At the PBEsol level, SiGe in R-3m shows a hole effective mass mh* harmonically averaged over directions of 0.152 m₀.
According to PBE, tetragonal RbSnBr2I in #123 has a hole effective mass mh* harmonically averaged over directions of 0.050 m₀.
At the PBEsol level, orthorhombic tridymite (SiO2) in C2221 (+3% uniaxial strain along [010]) (remark: doubtful) shows a hole effective mass mh* harmonically averaged over directions of 4.508 m₀.
At the PBEsol level, Na2La2Ti3O10 in I4/mmm (+4.5% biaxial strain in the (001) plane, other dimensions held) (remark: doubtful) shows a hole effective mass mh* harmonically averaged over directions of 2.069 m₀.
According to AM05, GaAl2N3 in P63mc has a hole effective mass mh* harmonically averaged over directions of 0.811 m₀.
At the WC level, orthorhombic Ga3PAsSb in #44 (remark: doubtful: the gap is so narrow that the bands may be inverted) shows a hole effective mass mh* harmonically averaged over directions of 0.050 m₀.
At the PBEsol level, orthorhombic ScTaO4 in #65 shows a hole effective mass mh* harmonically averaged over directions of 2.154 m₀.
According to PBE, BaPbSn2O6 in Amm2 (+3% biaxial strain in the (001) plane) (remark: doubtful: the gap is so narrow that the bands may be inverted) has a hole effective mass mh* harmonically averaged over directions of 1.549 m₀.